Simulation summary

Compound	Space group	Case	Functional	Remark	Result	measured
Hf$_3$Ir$_2$Mn	P4/mmm, tetragonal	neutral iridium on the manganese site (IrMn), simulation box of 24 atoms	TM	-	mean density of states in a window of roughly ±0.4 eV centred on E$_F$ 0.597 states/eV per atom	-
ordered Hf$_{2.5}$Ti$_{2.5}$Ge$_3$	Amm2, orthorhombic	-	rev-vdW-DF2	-	mean density of states in a window of roughly ±0.4 eV centred on E$_F$ 0.597 states/eV per atom	-
Al6N4PSb	Cm	neutral N vacancy (site 3 of 4), 24-atom cell	HSE06	-	mean density of states in a window of roughly ±0.4 eV centred on E$_F$ 0.094 states/eV per atom	-
AgPt$_2$Sn$_4$	R-3m, rhombohedral	neutral platinum on the tin site (PtSn) (6-fold site), simulation box of 28 atoms	AM05	-	mean density of states in a window of roughly ±0.4 eV centred on E$_F$ 0.380 states/eV per atom	-
Cr3Si	Pm-3n	-	WC	-	mean density of states in a window of roughly ±0.4 eV centred on E$_F$ 0.675 states/eV per atom	-
Ta2Ni9Al	P4/mmm	neutral Al-on-Ni antisite (site 4 of 4), 48-atom cell	r²SCAN	-	mean density of states in a window of roughly ±0.4 eV centred on E$_F$ 0.778 states/eV per atom	-
ordered Hf$_{0.75}$Zr$_{0.25}$C	P4/mmm, tetragonal	neutral carbon monovacancy (VC) (next to 5 Hf and 1 Zr), simulation box of 32 atoms	r²SCAN	-	mean density of states in a window of roughly ±0.4 eV centred on E$_F$ 0.174 states/eV per atom	-
AsSb$_3$Te$_3$	C2/m, monoclinic	neutral antimony on the arsenic site (SbAs), simulation box of 42 atoms	rVV10	-	mean density of states in a window of roughly ±0.4 eV centred on E$_F$ 0.183 states/eV per atom	-
FeNb$_2$O$_6$	C2/m, monoclinic	-	GGA-PBEsol	-	mean density of states in a window of roughly ±0.4 eV centred on E$_F$ 0.295 states/eV per atom; spin polarisation in the vicinity of the Fermi level -99.72 %; highest spin moment of any atom 3.534 μ_B	FeNb2O6 (Pbcn): ordered moment = 3.87 μB (for Fe, 4.2 K)
Ge$_4$Ni$_5$PdPt	P3m1, trigonal	neutral platinum on the germanium site (PtGe) (7-fold site), simulation box of 33 atoms	r²SCAN	-	mean density of states in a window of roughly ±0.4 eV centred on E$_F$ 0.588 states/eV per atom	-
D022 Al$_3$Ti	I4/mmm, tetragonal	tin incorporated on the titanium sublattice (SnTi), 1 of 9 replaced	HSE06	-	mean density of states in a window of roughly ±0.4 eV centred on E$_F$ 0.317 states/eV per atom	-
AlC$_3$Mo$_2$Nb$_2$	P6$_3$/mmc, hexagonal	cadmium incorporated on the aluminum sublattice (CdAl), x_Cd = 25%	GGA-PBEsol	-	mean density of states in a window of roughly ±0.4 eV centred on E$_F$ 0.433 states/eV per atom	-
CGe$_2$Si$_{13}$	Cm, monoclinic	-	HISS	-	mean density of states in a window of roughly ±0.4 eV centred on E$_F$ 0.008 states/eV per atom	-
Al$_2$CNTa$_4$	P-3m1, trigonal	-	r²SCAN	-	mean density of states in a window of roughly ±0.4 eV centred on E$_F$ 0.285 states/eV per atom	-
MoN	P3m1, trigonal	hydrogen incorporated on the nitrogen sublattice (HN), 1 of 18 replaced	GGA-PBEsol	-	mean density of states in a window of roughly ±0.4 eV centred on E$_F$ 0.480 states/eV per atom	-
Pd5BiSe	P4/mmm	Pb substituting for Bi, 1 in 4	r²SCAN	doubtful: the average over energy may be far from the value at the Fermi level itself, and can even change the other way	mean density of states in a window of roughly ±0.4 eV centred on E$_F$ 0.597 states/eV per atom	-
V4Au2CN	P-3m1	Si substituting for C, 1 in 4	r2SCAN-L	-	mean density of states in a window of roughly ±0.4 eV centred on E$_F$ 0.767 states/eV per atom	-
BaCu2O3	Cmmm	neutral O vacancy (3-fold site), 36-atom cell	GGA-PBEsol	-	mean density of states in a window of roughly ±0.4 eV centred on E$_F$ 0.288 states/eV per atom	-
Mn5Si3-type Si$_3$Y$_5$	-	platinum incorporated on the silicon sublattice (PtSi), 1 of 12 replaced	HSEsol	-	mean density of states in a window of roughly ±0.4 eV centred on E$_F$ 0.489 states/eV per atom	-
Ti3Si2	P4/mbm	-	HSE06	-	mean density of states in a window of roughly ±0.4 eV centred on E$_F$ 0.544 states/eV per atom	-
ordered Mg$_{0.75}$Zn$_{0.25}$Pt	C2/m, monoclinic	-	LDA	-	mean density of states in a window of roughly ±0.4 eV centred on E$_F$ 0.243 states/eV per atom	-
PtTe$_4$Ti	P-3m1, trigonal	bismuth incorporated on the platinum sublattice (BiPt), 1 of 4 replaced	LDA	-	mean density of states in a window of roughly ±0.4 eV centred on E$_F$ 0.573 states/eV per atom	-
Au$_3$Ga$_4$La$_2$Zn	P-4m2, tetragonal	indium incorporated on the gallium sublattice (InGa) (site 1 of 3), 1 of 16 replaced	HSE06	-	mean density of states in a window of roughly ±0.4 eV centred on E$_F$ 0.367 states/eV per atom	-
C$_2$Nb$_3$P$_2$Ti	P3m1, trigonal	-	BEEF-vdW	-	mean density of states in a window of roughly ±0.4 eV centred on E$_F$ 0.291 states/eV per atom	-